First-principles data

Ge-O bond cleavage in GeH3-OH by HF2⁻ in aqueous solution, 1 M etchant, 3 more waters treated explicitly, associative channel
functional: PBE0-D3(BJ)/SMD//B3LYP-D4
remark: this method missed its lab check
reactant-complex free energy at 25 °C, referenced to the free reactants: 17.7 kJ mol⁻¹
Gibbs energy of the addition intermediate at 25 °C measured from the isolated reactants: 24.2 kJ mol⁻¹
G(product complex) − G(separated reactants) at 25 °C: 13.5 kJ mol⁻¹

aqueous oxidation of the Ge-Ge bond of Ge(SiH3)2(OH)-GeH3 (a cluster model of SiGe) by HO2⁻, etchant conc. 1 M, single-step oxidation, 3 added explicit H₂O
functional: r2SCAN-D4/SMD//B3LYP-D4
remark: this method missed its lab check
reactant-complex free energy at 25 °C, referenced to the free reactants: 1.9 kJ mol⁻¹
Gibbs energy of the transition state relative to the separated reactants (2 Ge-O bonds form, Ge-Ge breaks, O-O breaks and H transfer, 25 °C): 36.2 kJ/mol
G(product complex) − G(separated reactants) at 25 °C: -345.8 kJ mol⁻¹

reaction Si(OH)3-SiH2OH + HF2⁻ (Si-Si cleavage, aqueous, Si cluster model), 1 M etchant, 3 more waters treated explicitly, associative channel
functional: DLPNO-CCSD(T)/CBS//B3LYP-D4 plus ωB97M-V/SMD solvation
remark: this method missed its lab check
reactant-complex free energy at 25 °C, referenced to the free reactants: 6.2 kJ mol⁻¹
ΔG‡(TS1) vs. separated reactants (Si–F formation + H transfer, 25 °C): 46.8 kJ mol⁻¹
ΔG of the first intermediate (adduct) vs. separated reactants at 25 °C: 33.2 kJ mol⁻¹
ΔG(separated reactants → TS2) for Si–Si bond cleavage at 25 °C: 70.5 kJ mol⁻¹
relative Gibbs energy ΔG of INT2 (bond cleaved, incoming group bound to the central atom, 25 °C, separated reactants as zero): 42.5 kJ mol⁻¹
Gibbs free energy of TS3 (2 H transfers) relative to the separated reactants at 25 °C: 52.0 kJ mol⁻¹

OH⁻-induced rupture of the Si–C bond of Si(OH)3-CH2SiH3 (a molecular model of SiC or SiCO) in aqueous media, 1 M etchant, 4 more waters treated explicitly, associative channel
functional: LC-ωPBE-D3(BJ)/SMD//B3LYP-D4
remark: this method missed its lab check
reactant-complex free energy at 25 °C, referenced to the free reactants: -9.3 kJ mol⁻¹
ΔG‡(TS1) vs. separated reactants (Si–O formation + H transfer, 25 °C): 56.0 kJ mol⁻¹
Gibbs energy of the addition intermediate at 25 °C measured from the isolated reactants: 33.9 kJ mol⁻¹
ΔG_TS2 relative to the free reactants (Si-C breaking with H transfer, T = 25 °C): 109.0 kJ mol⁻¹
G(product complex) − G(separated reactants) at 25 °C: -77.2 kJ mol⁻¹

HF attack on a Si(CH3)3-NHSiH3 cluster representing SiCN with Si–N bond rupture in aqueous medium, 1 M etchant, 3 more waters treated explicitly, associative channel
functional: r2SCAN-D4/SMD//B3LYP-D4
remark: this method missed its lab check
reactant-complex free energy at 25 °C, referenced to the free reactants: 18.0 kJ mol⁻¹
Gibbs free energy change at 25 °C from the separated reactants to transition state 1 (Si-F bond-forming step): 45.4 kJ mol⁻¹
Gibbs energy of the addition intermediate at 25 °C measured from the isolated reactants: 9.1 kJ mol⁻¹
G(TS2) − G(separated reactants) for the Si–N bond-breaking step at 25 °C: 10.2 kJ mol⁻¹
G(product complex) − G(separated reactants) at 25 °C: -27.2 kJ mol⁻¹

rupture of the Si–O bond of Si(OSiH3)2(OH)-OSiH3 (a molecular model of SiO2) by F⁻-assisted water attack in aqueous medium, 1 M etchant, 3 more waters treated explicitly, associative channel
functional: ωB97M-V/C-PCM//B3LYP-D4
remark: this method missed its lab check
reactant-complex free energy at 25 °C, referenced to the free reactants: 19.6 kJ mol⁻¹
Gibbs free energy change at 25 °C from the separated reactants to transition state 1 (Si-O bond-forming step): 51.2 kJ mol⁻¹
ΔG of the first intermediate (adduct) vs. separated reactants at 25 °C: 46.4 kJ mol⁻¹
ΔG‡ of TS2 (2 H transfers) measured from the separated reactants at 25 °C: 63.0 kJ mol⁻¹
G(INT2, adduct) − G(separated reactants) at 25 °C: 56.2 kJ mol⁻¹
ΔG(separated reactants → adduct IM3) at 25 °C: 59.7 kJ mol⁻¹

HCl attack on a Si(OSiH3)3-OH cluster representing SiO2 with Si–O bond rupture in aqueous medium, adduct-free direct pathway, 1 M etchant as a preformed complex, 3 added explicit waters
functional: ωB97M-V/SMD//B3LYP-D4
remark: this method missed its lab check
reactant-complex free energy at 25 °C, referenced to the free reactants: 21.2 kJ mol⁻¹
G(TS) − G(separated reactants) for Si–Cl bond making, Si–O bond breaking and 2 H transfers at 25 °C: 77.1 kJ mol⁻¹
G(product complex) − G(separated reactants) at 25 °C: 55.5 kJ mol⁻¹

aqueous HF + H3PO4 etch step that breaks the Si-O bond of the SiO2 model cluster Si(OH)3-OSiH3, explicit solvation by 3 extra waters, 1 molar etchant in preassociated form, associative channel
functional: r2SCAN-D4/SMD//B3LYP-D4
remark: this method missed its lab check
reactant-complex free energy at 25 °C, referenced to the free reactants: 8.3 kJ mol⁻¹
Gibbs free energy change at 25 °C from the separated reactants to transition state 1 (Si-F bond-forming step): 43.0 kJ mol⁻¹
ΔG of the first intermediate (adduct) vs. separated reactants at 25 °C: 23.2 kJ mol⁻¹
G(INT2, adduct) − G(separated reactants) at 25 °C: 33.8 kJ mol⁻¹
G(product complex) − G(separated reactants) at 25 °C: 11.9 kJ mol⁻¹